Calculated properties

## NaLiH2 (P4/mmm, tetragonal)
DFT (PBE) results
remark: doubtful: the cell and its end members may not have kept one structure
energy of mixing from NaH and LiH in the Fm-3m structure: 66.50 meV/atom